Calculated properties

| compound | system | functional | remark | free-surface segregation energy from an interstitial site in bulk Ru (negative if bound) (solute on the TaN fracture surface) [eV] |
|---|---|---|---|---|
| H-segregated Ru(0001)/TaN(0001) coincidence interface, with TaN in the WC prototype and N-terminated | one solute atom per 1.01 nm², matched at 16:13 surface cells, rotated by 13.9°, TaN strained by 2.2% and 2.2% | r2SCAN | not checked against measurements; an idealized interface, with no sites tried inside the TaN; the fracture surfaces are metastable | -1.54 |